Calculated properties

Calculations on a two-dimensional structure of NbSnPtSe₅S with LDA (remark: doubtful: it includes the strain energy of another functional's geometry) yield an energy of mixing from NbSnPtS6 and NbSnPtSe6 as such sheets of -0.637 meV/atom.

Calculations on a two-dimensional structure of NbSnPtSe₂S₄ with PET-MAD-S 1.6 (machine-learned potential) yield an energy of mixing from NbSnPtS6 and NbSnPtSe6 as such sheets of 8.744 meV/atom.